{"formula": "tetragonal Cu1 Ge1 Ti2", "sg": "P4/mmm", "case": "-0.5% equibiaxial strain in (001)", "xc": "DFT (PBEsol)", "computed energy band gap [eV]": 0.00}
{"formula": "ZrGeO4", "sg": "I41/a", "xc": "DD-r2SCANH+SOC", "computed energy band gap [eV]": 6.68}
{"formula": "tetragonal Pt1 Rh2 Y1 Zr2", "sg": "I4/mmm", "xc": "rev-vdW-DF2", "computed energy band gap [eV]": 0.00}
{"formula": "HfO2", "sg": "Pca21", "case": "+0.5% uniaxial strain along [100]", "xc": "hybrid DFT (HSE06)", "computed energy band gap [eV]": 6.09, "expt.": "unstrained HfO2 (monoclinic, P21/c): band gap 5.7 eV"}
{"formula": "Li6BiSb", "sg": "P4/mmm", "xc": "HSE06@PBE", "computed energy band gap [eV]": 0.84}
{"formula": "tetragonal La1 Pd1 Si1 Zn2", "sg": "I4mm", "xc": "DFT (PBEsol)", "computed energy band gap [eV]": 0.00}
{"formula": "tetragonal Br2 Cl4 Cs1 Hf1 Rb1", "sg": "I-4m2", "xc": "DFT (r2SCAN)", "computed energy band gap [eV]": 4.08}
{"formula": "layered hexagonal MgMoN2", "xc": "mTASK", "computed energy band gap [eV]": 0.97}
{"formula": "TiZr2N", "sg": "Immm", "xc": "optPBE-vdW", "computed energy band gap [eV]": 0.00}
{"formula": "trigonal Ir2 Mg3 Si2 Zn1", "sg": "P3m1", "xc": "WC", "computed energy band gap [eV]": 0.00}
{"formula": "orthorhombic Mg1 N2 Ti1", "sg": "Pnma", "xc": "Hartree-Fock", "computed energy band gap [eV]": 8.99}
{"formula": "rhombohedral Cs1 O8 Rb1 Sr1 Te2", "sg": "R3m", "xc": "DFT (r2SCAN)", "computed energy band gap [eV]": 3.47}
{"formula": "BaPtGaSn2", "sg": "I4mm", "xc": "WC", "computed energy band gap [eV]": 0.00}
{"formula": "SiO2", "sg": "P-3m1", "xc": "HSE06+D3(BJ)", "computed energy band gap [eV]": 8.63, "expt.": "SiO2 (quartz, P3121): band gap 9.0 eV (approximate)"}
{"formula": "B2NP", "sg": "I-42d", "xc": "DSH", "computed energy band gap [eV]": 3.47}
{"formula": "trigonal C1 N2 V6", "sg": "P-31m", "xc": "hybrid DFT (HSE06)", "computed energy band gap [eV]": 0.00}